Simulation summary

BiCuVO6 in Pc, monoclinic by r2SCAN+rVV10 → computed band gap 0.3 eV
GeSi2N4 in Fd-3m by hybrid DFT (HSE06) → computed smallest valence-to-conduction band separation at the same k-point 4.75 eV